First-principles data

| Crystal | Symmetry | Method | Remark | Enthalpy of mixing ΔH_mix from the Ima2 end members Ba2InGaO5 and Sr2InGaO5 [meV atom⁻¹] |
|---|---|---|---|---|
| Ba3SrIn2Ga2O10 | P1 | HSE | doubtful: it includes the strain energy of another functional's geometry | 3.112 |